Calculated properties

- In5Al3P3As5 in Pm, #6, Sb atom occupying an As lattice site (SbAs) (site 5 of 5), 1 out of 10: TM (remark: doubtful: it includes the strain energy of another functional's geometry) substitution energy E_sub 0.71 eV
- CdI2-type silicon(IV) sulfide, Se atom occupying a S lattice site (SeS), 1 out of 36: PET-MAD-S 1.6+D3(BJ) (machine-learned potential) substitution energy E_sub 0.58 eV
- ZrNi2Si2 in I4/mmm, #139, Fe atom occupying a Ni lattice site (FeNi), 1 out of 10: BLYP (remark: doubtful: it includes the strain energy of another functional's geometry) substitution energy E_sub 0.47 eV
- Ta3TiV2C6 in P3m1, B substituting for C (site 2 of 6), 1 in 24: r2SCAN (remark: doubtful: the cells may differ in a second way, such as a distortion that only some of them made, so their differences needn't come from the stated change) substitution energy E_sub 0.59 eV
- BaCaZnSe3 in Cmcm, Sr substituting for Ba, 1 in 6: SevenNet-0 (machine-learned potential) substitution energy E_sub 0.32 eV
- Ta2AuAl in Immm, #71, Cu atom occupying an Au lattice site (CuAu), 1 out of 9: SevenNet-l3i5 (machine-learned potential) substitution energy E_sub 0.62 eV
- HgZn5S6 in P3m1, #156, P atom occupying a S lattice site (PS) (site 5 of 6), 1 out of 24: BEEF-vdW (remark: doubtful: it includes the strain energy of another functional's geometry) substitution energy E_sub 2.26 eV
- Ba2Bi in I4/mmm, #139, Pb atom occupying a Bi lattice site (PbBi), 1 out of 10: r2SCAN substitution energy E_sub 0.89 eV
- YTaN2 in Pnma, #62, Bi atom occupying an Y lattice site (BiY), 1 out of 8: r2SCAN substitution energy E_sub 6.78 eV
- Mg5Si3 in I4/mcm, #140, Pb atom occupying a Mg lattice site (PbMg) (5-fold site), 1 out of 40: PBEsol substitution energy E_sub 0.68 eV
- MgRu6As4 in P-6m2, #187, Fe atom occupying a Ru lattice site (FeRu) (4-fold site), 1 out of 18: PBEsol substitution energy E_sub 0.18 eV
- CdZn3S2Te2 in P3m1, #156, As atom occupying a Te lattice site (AsTe) (site 1 of 2), 1 out of 8: PET-OMat-S (machine-learned potential) substitution energy E_sub 0.93 eV